Calculated properties

| Compound | Symmetry | Method | Bulk modulus B<sub>0</sub> [GPa] |
|---|---|---|---|
| intermetallic BaSrPt | No. 156 | PBEsol | 17 |
| intermetallic Sc<sub>2</sub>Pd<sub>4</sub>ZnIn | No. 166 | PBEsol | 138 |
| calcium zinc copper germanide (Ca<sub>2</sub>Zn<sub>7</sub>Cu<sub>5</sub>Ge<sub>4</sub>) | No. 42 | PET-OMat-S (machine-learned potential) | 72 |
| Hf2ZrTaS8 | C2/m | rVV10 | 42 |
| Ti8Mn2CoRh5 | I4/mmm | PET-OMat-S (machine-learned potential) | 176 |
| Cs<sub>2</sub>Fe<sub>4</sub>SbP<sub>3</sub> | No. 38 | PET-OMat-S (machine-learned potential) | 35 |
| intermetallic Ta<sub>3</sub>TiCo<sub>12</sub> | No. 71 | PET-OMat-S (machine-learned potential) | 203 |
| Ga<sub>2</sub>Al<sub>3</sub>P<sub>4</sub>As | No. 44 | PBEsol | 83 |